DFT results

crystal; space group; case; functional; remark; formation energy [eV]
RuTiBa2O6; I4/mmm; neutral oxygen vacancy, 30-atom cell, μ_i = μ_i(pure element); BLYP; doubtful: it includes the strain energy of another functional's geometry; 4.00